| Formula | Symmetry | System | Functional | Remark | Result |
|---|---|---|---|---|---|
| reduced-density amorphous InGaZnO$_4$ (ρ = 5.53 g cm⁻³) | - | Ga atom (bonded to 5 O; 3.52 Å from the defect) at an O vacancy holding two H (charge +2; as one H on metal and a hydroxyl; the missing O was bonded to 1 In and 2 Ga; nearest metals Ga at 1.7 Å, In at 2.2 Å, Ga at 2.5 Å, Zn at 3.0 Å and Ga at 3.5 Å) | DFT-r2SCAN | such values missed their lab check; a learned potential made the glass | ⁷¹Ga NMR quadrupolar coupling parameter C_Q -25.0 MHz; asymmetry parameter η of the electric field gradient tensor 0.46 |
| α-quartz SiO2 | P3221 | interstitial N, net spin 1 μB at charge -2 and 0 μB at charge -3, in a metastable form at charge -2 | DFT-r2SCAN | one charge is never the lowest (negative U); an unsure charge correction; this method missed its lab check | (2-/3-) charge transition level above the VBM 4.60 eV; (2-/3-) charge transition level below the CBM 2.01 eV |